| Crystal | Space group | Case | Functional | Result |
|---|---|---|---|---|
| Ti2ZnN | R-3m | - | r2SCAN | phonon-limited resistivity at 300 K 34.0 μΩ cm |
| NbCoGa₂ | P4/mmm | -3% strain applied along the [100] axis | AM05 | density of states within about 0.2 eV of the Fermi level 0.544 states/eV per atom; mean Fermi velocity 3.702 10⁵ m/s; spin polarisation near the Fermi level 12.98 %; largest spin moment on one atom 0.313 μB |
| ordered Mg₀.₄Zn₀.₆Se | I-4m2 | - | PBEsol | lowest optical phonon at the zone centre (negative if imaginary) 41.40 cm⁻¹; mean electronic relative permittivity 6.221; long-wavelength refractive index (mean over directions) 2.494 |
| ZnGaAsS | R3m | - | PBEsol | volume 21.0 Å³/atom |